LDA gives PtNi₂Ge₄ (R3̄m) a ΔHf of -0.4 eV/atom.
r2SCAN predicts that BaLaAu2Sn2 (P-3m1) has a ΔHf of -0.9 eV/atom.
HSE06 gives V2CSn MAX phase (P63/mmc) a ΔHf of -0.4 eV/atom.
PET-OMat-S (machine-learned potential) predicts that Nb6MoW2Pt3 (Immm) has a ΔHf of -0.2 eV/atom.
PET-MAD-S 1.6+D3(BJ) (machine-learned potential) gives LaFBrI (R3m) a ΔHf of -3.1 eV/atom.
PBEsol predicts that KLaO₂ (P6₃/mmc) has a ΔHf of -2.7 eV/atom.
r2SCAN-L predicts that ordered ZrS₁.₅Te₀.₅ (P3m1) (remark: doubtful: it includes the strain energy of another functional's geometry) has a ΔHf of -1.6 eV/atom.
PBEsol gives YRu2GeP (I4mm) a ΔHf of -0.9 eV/atom.
HSE06 predicts that PbScO₂F (P2₁/m) has a ΔHf of -2.8 eV/atom.
PET-MAD-S 1.6 (machine-learned potential) predicts that BaLaCuSe3 (Cmcm) has a ΔHf of -1.9 eV/atom.
r2SCAN+SOC gives HfTaNb₂N₄ (P4mm) a ΔHf of -1.3 eV/atom.
r2SCAN predicts that Ag₄Sn (C2/m) has a ΔHf of 0.0 eV/atom.
HSE06 gives SrTa2O6 (C2/m) (remark: doubtful: it includes the strain energy of another functional's geometry) a ΔHf of -3.1 eV/atom.
PBEsol gives MgHfZrIn₃ (I4/mmm) a ΔHf of -0.2 eV/atom.
RPA@r2SCAN gives HfTi₂O (Cmmm) a ΔHf of -1.5 eV/atom.
r2SCAN gives TaRuO₄ (Cmmm) a ΔHf of -2.1 eV/atom.
r2SCAN gives Ag3ScCl6 (R-3) a ΔHf of -1.4 eV/atom.
AM05 predicts that BaRuIn3 (Pm-3m) has a ΔHf of -0.3 eV/atom.
GAM gives HgBe₇S₅Se₃ (P3m1) a ΔHf of -0.3 eV/atom.
PBEsol gives Li₂RaGeSe₄ (I4̄2m) a ΔHf of -1.1 eV/atom.
r2SCAN predicts that BaPdCuAl (R3m) has a ΔHf of -0.4 eV/atom.
BLYP predicts that Ta₂Ru (I4/mmm) has a ΔHf of -0.3 eV/atom.
OFR2 predicts that MgAgInSn (Cm) has a ΔHf of 0.0 eV/atom.
r2SCAN gives InSb₃N₂As₂ (P3m1) a ΔHf of 0.4 eV/atom.
PBEsol gives Hf₃BN₂ (Immm) a ΔHf of -1.5 eV/atom.
r2SCAN+D4 gives Ba₂SeH₂ (P3̄m1) a ΔHf of -1.3 eV/atom.
SCAN predicts that CsMgSb (P4/nmm) (remark: doubtful: it includes the strain energy of another functional's geometry) has a ΔHf of -0.7 eV/atom.
vdW-DF3-opt1 predicts that InGa₂PBi₂ (I4̄m2) (remark: doubtful: it includes the strain energy of another functional's geometry) has a ΔHf of 0.0 eV/atom.
PBEsol predicts that CsRb₂MnO₄ (I4̄) has a ΔHf of -1.7 eV/atom.
LDA gives MoRu₅Al₄ (P4/mmm) (remark: doubtful: it includes the strain energy of another functional's geometry) a ΔHf of -0.5 eV/atom.
rev-vdW-DF2 gives Mg₃HfZr₂Ni₆ (Immm) (remark: doubtful: it includes the strain energy of another functional's geometry) a ΔHf of -0.4 eV/atom.
PBEsol gives Ru₂PtNi (Pmmm) a ΔHf of 0.1 eV/atom.